DFT results

| Formula | Symmetry | System | Method | Remark | Result |
|---|---|---|---|---|---|
| tetragonal AlPt$_3$ | P4/mbm, tetragonal | substitutional Sb on the Al site, 1-in-8 replacement | HSE06 | - | N(E) within ~0.4 eV of E$_F$ 0.386 states/eV per atom |
| BiO$_2$Sb$_3$Sr$_8$ | Amm2, orthorhombic | - | PBEsol+D3(BJ) | doubtful: it includes the strain energy of another functional's geometry | formation energy referenced to the I4/mmm phases of Sr$_4$Bi$_2$O and Sr$_4$Sb$_2$O 1.440 meV atom⁻¹ |
| Al$_2$As$_3$In$_3$P$_2$ (100) surface | Imm2, orthorhombic | slab thickness = 8.2 Å | PBEsol | - | E$_{surf}$ 0.68 J/m² |
| O$_6$Ru$_2$Sr (11$\bar{2}$0) surface | P$\bar{3}$1m, trigonal | slab thickness = 5.2 Å | r2SCAN | - | E$_{surf}$ 0.67 J/m² |
| CaF$_6$LaNa | P3, trigonal | substitutional Hf on the La site, 1-in-6 replacement | r2SCAN | - | computed widest band gap in the vicinity of the Fermi level 7.899 eV; computed energy gap between occupied and unoccupied states 0.000 eV |
| Ba2PI | R-3m | (11-20) surface, 4.7 Å film | r2SCAN | - | E$_{surf}$ 0.46 J/m² |
| Cl$_6$K$_2$LiSc (100) surface | I4/m, tetragonal | slab thickness = 13.8 Å | HSE06 | - | E$_{surf}$ 0.25 J/m² |
| CaCu$_4$Ni$_2$ (101) surface | I4/mmm, tetragonal | slab thickness = 7.6 Å | r2SCAN+rVV10 | - | E$_{surf}$ 1.98 J/m² |
| BaPtSiSr (11$\bar{2}$0) surface | R3m, rhombohedral | slab thickness = 6.4 Å | HSE06 | - | vacuum work function 2.66 eV |
| Ag$_2$AsS$_4$Zn | I$\bar{4}$, tetragonal | substitutional Ge on the As site, 1-in-4 replacement | PBEsol | - | substitutional energy -1.54 eV |
| Ga$_2$NiRh$_4$Y | P4/mmm, tetragonal | neutral antisite Rh on the Ni sublattice, 32-atom supercell, elemental reference states | r2SCAN | - | E$_f$ 0.69 eV |
| Se$_3$Sn$_2$TaTe$_5$V | Pm, monoclinic | - | PET-OMat-S (machine-learned potential) | doubtful: it includes the strain energy of another functional's geometry | E$_f$ -0.30 eV/atom |
| SrAu2In | P63/mmc | (10-10) surface, 4.1 Å film | WC | doubtful: it includes the strain energy of another functional's geometry | E$_{surf}$ 1.13 J/m² |
| S$_5$Se$_5$Sn$_4$Ta | Cm, monoclinic | sheet, number of layers: 2 | HSE06+D3(BJ) | - | computed band-gap energy 0.00 eV |
| HfSb2 | Pnnm | (010) surface, 3.7 Å film | SG4 | doubtful | N(E) within ~0.2 eV of E$_F$ 1.021 states/eV per atom |
| GeMn$_2$Rh$_2$Ru$_2$Si | P$\bar{4}$m2, tetragonal | - | PBEsol | - | average volume per atom 13.0 Å³/atom |
| Y3NbRu4 | P4/mmm | neutral Y vacancy (14-fold site), 32-atom cell | BEEF-vdW | - | N(E) within ~0.4 eV of E$_F$ 0.721 states/eV per atom |
| GaIn$_3$SSe$_3$ | Pm, monoclinic | sheet, number of layers: 2 | r2SCAN+D4 | doubtful | electron affinity χ 4.21 eV |
| V2MnBr6 | C2/m | sheet, 2 layers | rVV10 | not the ground state | conduction-band effective mass 1.49 m_0 |
| SeSnTe (010) surface | Pnma, orthorhombic | slab thickness = 6.0 Å | r2SCAN | - | E$_{surf}$ 0.26 J/m² |
| Bi$_2$LaSb$_2$ (001) surface | Cmcm, orthorhombic | slab thickness = 7.1 Å | r2SCAN | - | vacuum work function 3.94 eV |
| HgZn2S3 | - | (11-20) film, about 8 Å thick (on the ordered crystal's own axes), with Se for the outermost S | PBEsol | - | ionisation energy 5.80 eV |
| Bi$_2$FeO$_6$Sn (010) surface | P2$_1$/c, monoclinic | slab thickness = 6.0 Å | r2SCAN+rVV10 | - | maximum local spin moment 3.450 μ_B |
| Mg8ScPt6 | R-3 | - | HSE06 | - | N(E) within ~0.4 eV of E$_F$ 0.325 states/eV per atom |